First-principles data

TaCr3Ga2C2 (P3m1, No. 156)
functional: DFT-r2SCAN
mean interband ε2 from 800 to 2500 nm: 35

NiCuZnGa (P4mm, No. 99)
functional: DFT-r2SCAN
mean interband ε2 from 800 to 2500 nm: 18

HfMn2Ge2 (I4/mmm, No. 139)
functional: DFT-r2SCAN
mean interband ε2 from 800 to 2500 nm: 30

TaV6W5 (Immm, No. 71)
functional: DFT-r2SCAN
mean interband ε2 from 800 to 2500 nm: 22

PdAu2Zn4 (Cmmm, No. 65)
functional: DFT-r2SCAN
mean interband ε2 from 800 to 2500 nm: 43

CuAg8 (C2/m, No. 12)
functional: DFT-r2SCAN
mean interband ε2 from 800 to 2500 nm: 2.1

La2Cu3Si3 (Amm2, No. 38)
functional: DFT-r2SCAN
mean interband ε2 from 800 to 2500 nm: 26

VNi6 (R-3m, No. 166)
functional: DFT-r2SCAN
mean interband ε2 from 800 to 2500 nm: 87

VNi2Ir8 (C2/m, No. 12)
functional: DFT-r2SCAN
mean interband ε2 from 800 to 2500 nm: 108

Ir3Te2Se6 (R-3, No. 148)
functional: DFT-r2SCAN
mean interband ε2 from 800 to 2500 nm: 5.8

La2PtCuGe4 (Amm2, No. 38)
functional: DFT-r2SCAN
mean interband ε2 from 800 to 2500 nm: 41

LaRhP (I41md, No. 109)
functional: DFT-r2SCAN
mean interband ε2 from 800 to 2500 nm: 20

Pd3ZnIn3 (R-3m, No. 166)
functional: DFT-r2SCAN
mean interband ε2 from 800 to 2500 nm: 14

La2Pt3AgAs4 (P-4m2, No. 115)
functional: DFT-r2SCAN
mean interband ε2 from 800 to 2500 nm: 28

TaPtZn (P-62m, No. 189)
functional: DFT-r2SCAN
mean interband ε2 from 800 to 2500 nm: 30

Y4SiAs2S (P2/m, No. 10)
functional: DFT-r2SCAN
mean interband ε2 from 800 to 2500 nm: 14

LaRuIrGe2 (I-4m2)
functional: DFT-r2SCAN
mean interband ε2 from 800 to 2500 nm: 17

Sr2GaBiAs (P21/m, No. 11)
functional: r2SCAN+rVV10
mean interband ε2 from 800 to 2500 nm: 5.7

Sc2CoZn (P4/mmm, No. 123)
functional: DFT-r2SCAN
mean interband ε2 from 800 to 2500 nm: 25

FePt2Cu (R-3m, No. 166)
functional: DFT-r2SCAN
mean interband ε2 from 800 to 2500 nm: 37

Sr2PdGaN (P21/m, No. 11)
functional: DFT-r2SCAN
mean interband ε2 from 800 to 2500 nm: 17

ordered Hf0.75Ti0.25Pt (Pm, No. 6)
functional: DFT-r2SCAN
mean interband ε2 from 800 to 2500 nm: 29

Nb2NiSe4S2 (C2/m, No. 12)
functional: r2SCAN+rVV10
mean interband ε2 from 800 to 2500 nm: 7.2

TaNbRuRh (I-4m2, No. 119)
functional: DFT-r2SCAN
mean interband ε2 from 800 to 2500 nm: 18